First-principles data

formula	functional	Co-H distance in the transition state (breaking bond) [Å]	magnitude of the transition state's imaginary frequency (rigid slab) [cm-1]	net Bader charge on the adsorbate in the transition state [e]	zero-point correction to the forward barrier [eV]
CoH* dissociation to Co* and H* on the Si-terminated CoSi2(111) surface	rev-vdW-DF2	2.29	574	-0.42	-0.03